DFT results

When a neutral Sc vacancy (site 1 of 4) in Sc5Al3N8 (P4mm) (32-atom cell) is calculated with optB88-vdW (remark: doubtful), the net spin magnetic moment per cell is 0.924 Bohr magnetons and the maximum site-projected spin moment is 0.108 Bohr magnetons.
We ran PBEsol on a Fe atom occupying a Ge lattice site (site 2 of 2) in SnGe3O8 (C2/m, #12) (1 out of 9) and found that its net spin magnetic moment per cell is 2 Bohr magnetons and its maximum site-projected spin moment is 1.579 Bohr magnetons.
We ran DD-RSH-CAM on the neutral Sb vacancy in GaBPSb (P3m1, #156) (36 atoms/cell) and found that its net spin magnetic moment per cell is 1 Bohr magnetons and its maximum site-projected spin moment is 0.196 Bohr magnetons.
We ran r2SCAN+D3(BJ) on the neutral H vacancy in InHS (P-1, #2) (24 atoms/cell) and found that its net spin magnetic moment per cell is 1 Bohr magnetons.
We ran r²SCAN on a Br atom occupying a Se lattice site in a sheet of Mo2S2SeTe (1 out of 6) and found that its net spin magnetic moment per cell is 1 Bohr magnetons and its maximum site-projected spin moment is 0.453 Bohr magnetons.
We ran r²SCAN on a Te atom occupying a Br lattice site in Cs2LiIrBr6 (P-3m1, #164) (1 out of 18) and found that its net spin magnetic moment per cell is 1 Bohr magnetons and its maximum site-projected spin moment is 0.376 Bohr magnetons.
We ran DD-PBE0 on a Ni atom occupying a Ga lattice site in 2H-gallium monoarsenide (1 out of 18) (remark: doubtful) and found that its net spin magnetic moment per cell is 3 Bohr magnetons and its maximum site-projected spin moment is 1.015 Bohr magnetons.
We ran r2SCAN+D3(BJ) on a Se atom occupying a N lattice site (next to 1 P) in wurtzite-derived Zn2PN3 (1 out of 18) and found that its net spin magnetic moment per cell is 1 Bohr magnetons and its maximum site-projected spin moment is 0.123 Bohr magnetons.
We ran r²SCAN on a Co atom occupying a Si lattice site in X1-lutetium monosilicate (1 out of 4) and found that its net spin magnetic moment per cell is 5 Bohr magnetons and its maximum site-projected spin moment is 3.059 Bohr magnetons.
We ran PBEsol on a neutral Br vacancy (site 4 of 6) in CsLi2YBr6 (P1) (30-atom cell) and found that its net spin magnetic moment per cell is 1 Bohr magnetons and its maximum site-projected spin moment is 0.220 Bohr magnetons.
When an Y atom occupying a Nb lattice site in cation-ordered rock-salt trilithium niobate (1 out of 4) is calculated with optPBE-vdW, the net spin magnetic moment per cell is 1.999 Bohr magnetons and the maximum site-projected spin moment is 0.329 Bohr magnetons.
When a N atom occupying an O lattice site in K2LaO6I (Fm-3m, #225) (dopant: N, 4.17%) is calculated with LDA, the net spin magnetic moment per cell is 1 Bohr magnetons and the maximum site-projected spin moment is 0.793 Bohr magnetons.
When Mn substituting for In in delafossite CuInO2 (R-3m) (1 in 7) is calculated with PBEsol, the net spin magnetic moment per cell is 3.926 Bohr magnetons and the maximum site-projected spin moment is 3.648 Bohr magnetons.
We ran HSE06 on a Sb atom occupying a Se lattice site in Ba4SeTe3 (Cmmm, #65) (1 out of 4) and found that its net spin magnetic moment per cell is 1 Bohr magnetons and its maximum site-projected spin moment is 0.596 Bohr magnetons.
We ran r2SCAN+D3(BJ)-ATM on the neutral Rb vacancy (next to 1 Au and 5 Br) in Rb4AuBr3 (Cmmm, #65) (32 atoms/cell) and found that its net spin magnetic moment per cell is 1 Bohr magnetons and its maximum site-projected spin moment is 0.311 Bohr magnetons.
We ran r²SCAN on a neutral La-on-Ba antisite in Ba2LaTaO6 (R-3) (30-atom cell) (remark: doubtful) and found that its net spin magnetic moment per cell is 0.314 Bohr magnetons and its maximum site-projected spin moment is 0.078 Bohr magnetons.
We ran r²SCAN on a neutral Mg vacancy (next to 10 Mg and 2 Mn) in Mg14MnGa (P-6m2) (48-atom cell) (remark: doubtful) and found that its net spin magnetic moment per cell is 12.59 Bohr magnetons.
We ran mBJ on Zr substituting for Te in TeO3 (R-3c) (1 in 8) and found that its net spin magnetic moment per cell is 2 Bohr magnetons and its maximum site-projected spin moment is 0.242 Bohr magnetons.
When a Se atom occupying a Cl lattice site in Rb3LaCl6 (R-3, #148) (1 out of 18) is calculated with AM05, the net spin magnetic moment per cell is 1 Bohr magnetons and the maximum site-projected spin moment is 0.497 Bohr magnetons.
We ran r2SCAN+rVV10 on a Pt atom occupying a Ni lattice site (site 2 of 2) in kagome-staircase nickel orthovanadate (1 out of 6) and found that its net spin magnetic moment per cell is 10 Bohr magnetons and its maximum site-projected spin moment is 1.637 Bohr magnetons.
When a Ti atom occupying a Mn lattice site in manganese aluminum (Pm-3m, #221) (1 out of 16) is calculated with PBEsol (remark: doubtful), the net spin magnetic moment per cell is 25.9 Bohr magnetons.
We ran LDA on an Au atom occupying a Si lattice site in α-quartz silicon(IV) oxide (dopant: Au, 8.33%) and found that its net spin magnetic moment per cell is 1 Bohr magnetons and its maximum site-projected spin moment is 0.189 Bohr magnetons.
When a vanadium atom occupying a Ge lattice site in Ag2In2GeSe6 (Cc, #9) (1 out of 4) is calculated with r2SCAN+D3(BJ), the net spin magnetic moment per cell is 1 Bohr magnetons and the maximum site-projected spin moment is 1.049 Bohr magnetons.
When Si substituting for Al in CoAlF6 (R-3) (1 in 4) is calculated with HSE06 (remark: doubtful: the run may have ended in a false, metastable or unconverged electronic or spin state), the net spin magnetic moment per cell is 11 Bohr magnetons and the maximum site-projected spin moment is 3.199 Bohr magnetons.